formula  space group  system  functional  remark  result
Hf₂SiAsTe₂  -  neutral Si vacancy defect (VSi) in a sheet, 54-atom supercell, elemental reference states  DFT-PBEsol  -  formation enthalpy 1.1 eV
LaAsS (010)  Pnma, no. 62  film thickness 3.9 Å  DFT-HSE06  -  calculated E_gap 0.0 eV
La2Ni2Ag  P4/mbm  (101) surface, 6.8 Å film  DFT-PBEsol  -  workfunction 2.8 eV
PtV₂Te₆  -  Te-site Sb (Sb_Te) (next to 1 Pt and 2 V) in a sheet, 1 in every 18 substituted  DFT-PBEsol  doubtful  net spin magnetization integrated over the cell 2.961 μ_B
Sc4ZrN5  Immm  (010) surface, 4.5 Å film  DFT-PBEsol  -  D(E) averaged from about 0.2 eV below to about 0.2 eV above EF 0.292 states/eV per atom
Ta₃Nb₄N₇  I4/mmm, no. 139  Nb-site Bi (BiNb) (site 1 of 2), Bi doping level: 12.5%  DFT-r2SCAN  -  D(E) averaged from about 0.4 eV below to about 0.4 eV above EF 0.397 states/eV per atom
BaSrBi4O8  Cm  -  r2SCAN+D3(BJ)  doubtful  lattice parameter along the a axis 19.42 angstrom; lattice parameter c 6.080 angstrom
Sr3BSbO3  P63/mmc  Bi substituting for Sb, 1 in 6  DFT-r2SCAN  -  lattice parameter along the a axis 5.348 angstrom; lattice parameter c 13.70 angstrom; doped-site bond distance d_avg, averaged over the 8 nearest neighbours 3.456 angstrom; ΔV/V (per-atom volumes) 0.344 %
YB₂C (100)  Pbam, no. 55  film thickness 10.0 Å  HSE12s  -  workfunction 3.0 eV
BaTaNO₂  Imma, no. 74  -  DFT-PBEsol  -  photon energy at which the absorption coefficient reaches 10 μm⁻¹ 1.846 eV; reflectance (589 nm) 26.11 %; 589 nm refractive index 2.955; extinction coefficient k at 589 nm 0.596; 193 nm refractive index 1.946; extinction coefficient k at 193 nm 0.930
In₃Ga₂Al₃As₈  Cm, no. 8  neutral In vacancy defect (VIn) (site 2 of 3), 48 atoms/cell  DFT-PBEsol  -  calculated max. energy gap near EF 0.312 eV; calculated E_LUMO − E_HOMO 0.000 eV
Ba₂MgAgAl₄  C2/m, no. 12  -  PET-OMAD-S (machine-learned potential)  -  cell volume per atom 27 Å³/atom
CoC₄N₂H₄Cl₂  -  neutral C vacancy defect (VC) in a sheet, 26 atoms/cell  DFT-HSE06  doubtful  calculated max. energy gap near EF 2.179 eV; calculated E_LUMO − E_HOMO 2.179 eV
La₄YSe₅ (001)  I4/m, no. 87  film thickness 6.0 Å  DFT (LDA)  -  calculated E_gap 0.0 eV
Ti2Sn  P63/mmc  Zr substituting for Ti (14-fold site), 1 in 24  vdW-DF2  -  D(E) averaged from about 0.4 eV below to about 0.4 eV above EF 0.951 states/eV per atom
SrPdTe  P-6m2, no. 187  neutral Te vacancy defect (VTe) (site 2 of 2), 36-atom supercell, elemental reference states  r2SCAN+SOC  doubtful: it includes the strain energy of another functional's geometry  formation enthalpy 3.3 eV
MgY2Au  P4/mmm  (110) surface, 12.9 Å film  r2SCAN+D3(BJ)-ATM  -  D(E) averaged from about 0.2 eV below to about 0.2 eV above EF 0.874 states/eV per atom
La4CuZn  P4/mmm  (110) surface, 5.2 Å film  WC  -  workfunction 2.1 eV
CdSn₄Te₅  I4/mmm, no. 139  -  DFT-r2SCAN  -  D(E) averaged from about 0.2 eV below to about 0.2 eV above EF 0.092 states/eV per atom
Hg₂Mo₂Ni₃Ir  I4mm, no. 107  -  DFT-PBEsol  -  longitudinal sound speed in the polycrystalline material 4.600 km s⁻¹; shear sound speed (polycrystalline) 2.287 km s⁻¹; Debye characteristic temperature from elastic data 314.5 K
Ti4NbAl5  Cm  neutral Nb interstitial, 30-atom cell, from the pure elements  PET-MAD-S 1.6 (machine-learned potential)  doubtful: a label or description may not fit the structure that was computed  formation enthalpy 2.1 eV
Ca2Zn2SO3  Pmm2  -  DFT-PBEsol  -  density 4.399 g/cc; mean NN distance 2.197 angstrom; lattice parameter along the a axis 3.243 angstrom; lattice parameter b 5.141 angstrom; lattice parameter c 6.589 angstrom; mean O–neighbor distance (6 nearest neighbors) 2.363 angstrom
Sn₄SbP₂  R-3m, no. 166  -  TASK  doubtful  D(E) averaged from about 0.2 eV below to about 0.2 eV above EF 0.278 states/eV per atom
In2Ga3P4As  Cm  (010) surface, 4.0 Å film  DFT-r2SCAN  -  ionisation energy 5.6 eV
Ni₃Cu₂Ga  C2/m, no. 12  -  DFT-PBEsol  -  calculated E_gap 0.0 eV
Mg2SnSiN4  P2221  neutral N vacancy (next to 1 Si), 32-atom cell, from the pure elements  DFT-r2SCAN  -  formation enthalpy 3.4 eV
Ba₂SrV₂O₈  R-3m, no. 166  -  RS-DDH  -  calculated max. energy gap near EF 6.186 eV; calculated E_LUMO − E_HOMO 6.186 eV
Nb2Mo3  P4/mmm  neutral Mo vacancy (site 2 of 4), 40-atom cell, Mo-rich  BEEF-vdW  doubtful: it includes the strain energy of another functional's geometry  formation enthalpy 3.0 eV
α-tantalum metal  -  -  DFT-r2SCAN  -  D(E) averaged from about 0.4 eV below to about 0.4 eV above EF 1.264 states/eV per atom
HfZrB4  P6/mmm  Na substituting for Zr, 1 in 4  DFT-PBEsol  -  D(E) averaged from about 0.4 eV below to about 0.4 eV above EF 0.147 states/eV per atom
Ba₂NiH₄  I4/mmm, no. 139  -  vdW-DF3-opt2  -  cell volume per atom 17 Å³/atom
Sr₂ZrMnO₆  Fm-3m, no. 225  -  r2SCAN+SOC  not the ground state  largest local magnetic moment (spin contribution) 2.752 μ_B; largest magnitude of the atomic orbital moment μL 0.018 μ_B